{"formula": "α-cristobalite SiO₂(101) surface with 4.9 single silanols/nm²", "case": "etch step (*O)3SiBr + HCl(g) → (*O)2SiBrCl + *OH (HCl breaking the Si-O back bond), in-plane cell area of 1.63 nm²", "xc": "r²SCAN+rVV10", "remark": "so low a frequency is only rough", "lower bound on the transition state's imaginary frequency [cm-1]": 32}
{"formula": "H-terminated Si(110) (one H per surface Si atom)", "case": "etch step (*Si)(*SiH)2SiH + HF(g) + HF(g) → (*Si)(*SiH)2SiF + HF(g) + H2(g) (HF replacing H, with a second HF as the proton's relay), in-plane cell area of 1.25 nm²", "xc": "r²SCAN+rVV10", "lower bound on the transition state's imaginary frequency [cm-1]": 930}
{"formula": "H-terminated Ge(111) (one H per surface Ge atom)", "case": "etch step (*Ge)SiI3 + HF(g) + H2O(g) → *GeH + H2O(g) + SiI3F(g) (HF breaking the last Si-Ge back bond, with H2O as the proton's relay), in-plane cell area of 1.25 nm²", "xc": "r²SCAN+rVV10", "remark": "the saddle covers only part of the step; so low a frequency is only rough", "lower bound on the transition state's imaginary frequency [cm-1]": 87}
{"formula": "amorphous Si3N4 with 4.3 NH2 and 4.3 NH per nm²", "case": "reaction N-H* + MoO2Br2 → N-MoOBr2(OH)*, 1.16 nm² cell", "xc": "r²SCAN+rVV10", "remark": "one patch of a glass that a learned potential made; the slab has a lower form", "lower bound on the transition state's imaginary frequency [cm-1]": 1100}
{"formula": "Si0.5Ge0.5(100)-(2×1), with one H on each dimer atom", "case": "etch step (*Ge)2(*GeH)Si(OH) + H2O(g) + H2O(g) → (*Ge)(*GeH)Si(OH)2 + *GeH + H2O(g) (H2O breaking the Si-Ge back bond, with a second H2O as the proton's relay), at the Si that starts bonded to O at 1.66, Ge at 2.39, Ge at 2.39 and Ge at 2.46 Å, whose 2.39 Å bond breaks, 1.22 nm² cell", "xc": "r²SCAN+rVV10", "remark": "one random arrangement of the alloy", "lower bound on the transition state's imaginary frequency [cm-1]": 701}